First-principles data

With GGA-PBE, we obtain for Hg3SSe2 in I-4m2, #119 (remark: without LO-TO splitting) a top optical phonon of 215 cm-1.